Formula	Space group	Case	Method	Remark	Formation energy E_f [eV]
Ba2Pt5Ga4	Fmmm	neutral Ba vacancy, 33-atom cell, from the pure elements	DFT (r2SCAN)	-	2.9
MgSn3Zn2O6	Pmm2	neutral Sn vacancy (site 1 of 2), 24-atom cell, from the pure elements	r2SCAN+rVV10	doubtful: it includes the strain energy of another functional's geometry	2.5
Co2NiAgAl4	Cmmm	neutral Al-on-Ni antisite, relative to the pure elements, supercell of 32 atoms	hybrid DFT (HSE06)	doubtful: it includes the strain energy of another functional's geometry	2.0
ScBiO3	R-3	neutral Bi monovacancy, relative to the pure elements, supercell of 30 atoms	DFT (PBEsol)	-	4.1
Mo4S5SeTe2	Pm	neutral S vacancy (site 3 of 5), 24-atom cell, from the pure elements	HSE06+D3(BJ)	doubtful: it includes the strain energy of another functional's geometry	4.2
MnCr2GeSe6	R3	neutral Cr vacancy (site 1 of 2), 30-atom cell, from the pure elements	SevenNet-l3i5 (machine-learned potential)	-	1.4
Ga3Al3P5Sb	P3m1	neutral P vacancy (site 1 of 5), 36-atom cell, from the pure elements	DFT (r2SCAN)	-	4.5
V2SnO6	P-31m	neutral V vacancy, 27-atom cell, from the pure elements	AM05	doubtful: it includes the strain energy of another functional's geometry	3.8
CuB2SnO6	P-1	neutral O monovacancy (site 2 of 3), relative to the pure elements, supercell of 30 atoms	vdW-DF-cx	doubtful: it includes the strain energy of another functional's geometry	5.0
CsRbH2	P4/mmm	neutral Rb monovacancy, relative to the pure elements, supercell of 32 atoms	DFT (LDA)	doubtful: it includes the strain energy of another functional's geometry	2.4
LaAgGa6	P4/mmm	neutral La monovacancy, relative to the pure elements, supercell of 32 atoms	hybrid DFT (HSE06)	doubtful: it includes the strain energy of another functional's geometry	3.9
Mg8Pt2Bi3	Cmmm	neutral Mg-on-Pt antisite, relative to the pure elements, supercell of 26 atoms	hybrid DFT (HSE06)	doubtful: it includes the strain energy of another functional's geometry	3.4
Sr3Ag8Sn	Cm	neutral Ar interstitial, relative to the pure elements, supercell of 36 atoms	DFT (r2SCAN)	-	3.2
Mg2Fe3P	R-3m	neutral Fe monovacancy, relative to the pure elements, supercell of 24 atoms	hybrid DFT (HSE06)	not the ground state; doubtful: it includes the strain energy of another functional's geometry	0.4
Mg6In8Ga	R-3	neutral interstitial In, relative to the pure elements, supercell of 30 atoms	rVV10	doubtful: it includes the strain energy of another functional's geometry	0.8
Ti2VSi3	Amm2	neutral Si-on-Ti antisite (site 1 of 2), relative to the pure elements, supercell of 36 atoms	hybrid DFT (HSE06)	doubtful: it includes the strain energy of another functional's geometry	0.9
HfZr4Se10	C2/m	neutral Se monovacancy (site 1 of 5), relative to the pure elements, supercell of 30 atoms	r2SCAN+D3(BJ)	-	3.7
CsAgPSe3	P21/c	neutral Se vacancy (site 3 of 3), 24-atom cell, from the pure elements	LAK	doubtful: it includes the strain energy of another functional's geometry	0.8
Ag2SnTe3	Cc	neutral Ag monovacancy (site 1 of 2), relative to the pure elements, supercell of 36 atoms	DFT (PBEsol)	-	0.5
Fe3Pt4PdNi4	Pm	neutral Pt-on-Ni antisite (next to 4 Fe, 2 Ni, 2 Pd and 4 Pt), relative to the pure elements, supercell of 24 atoms	DFT (r2SCAN)	-	0.0
Ca3GaN	Pm-3m	neutral N monovacancy, relative to the pure elements, supercell of 35 atoms	mBEEF	doubtful: it includes the strain energy of another functional's geometry	2.0
RhCo2Ni	P4mm	neutral Rh monovacancy, relative to the pure elements, supercell of 32 atoms	SevenNet-0 (machine-learned potential)	-	1.2
Zr3SiO8	I-42m	neutral Zr monovacancy (4-fold site), relative to the pure elements, supercell of 24 atoms	BLYP	doubtful: it includes the strain energy of another functional's geometry	15.6
Sc5SiS5	C2/m	neutral S-on-Si antisite, relative to the pure elements, supercell of 44 atoms	DFT (r2SCAN)	-	-2.9
V6WMo	Amm2	neutral H interstitial, 32-atom cell, from the pure elements	MACE-MPA-0 (machine-learned potential)	-	-0.3
In5Al3As6Sb2	P1	neutral interstitial Sb, relative to the pure elements, supercell of 32 atoms	hybrid DFT (HSE06)	doubtful: it includes the strain energy of another functional's geometry	3.7
MnB2TiO6	R-3	neutral Li interstitial, 40-atom cell, from the pure elements	DFT (PBEsol)	-	0.3
Ti5Pt3	P-4m2	neutral Ti monovacancy (6-fold site), 32-site supercell, μ_Pt at the Pt-rich limit	PET-OMat-S (machine-learned potential)	-	1.4
Mn4CrO8	C2/m	neutral Cr-on-Mn antisite (site 1 of 3), 26-atom cell, from the pure elements	DFT (r2SCAN)	not the ground state	-0.8
Ta2W5Mo	Pbam	neutral W monovacancy (site 1 of 3), relative to the pure elements, supercell of 32 atoms	MACE-MPA-0 (machine-learned potential)	-	3.4
In4GaP2Sb3	P1	neutral P monovacancy (next to 4 In), relative to the pure elements, supercell of 30 atoms	AM05	doubtful: it includes the strain energy of another functional's geometry	2.2
YGaI4	C2/m	neutral I monovacancy (next to 2 Ga and 1 Y), relative to the pure elements, supercell of 36 atoms	N12	doubtful: it includes the strain energy of another functional's geometry	2.3